Calculated properties

- YAl (space group Pm-3m): DFT (PBEsol) average DOS within approximately ±0.2 eV of the Fermi level 0.346 states/eV per atom, ⟨vF⟩ 5.478 10⁵ m/s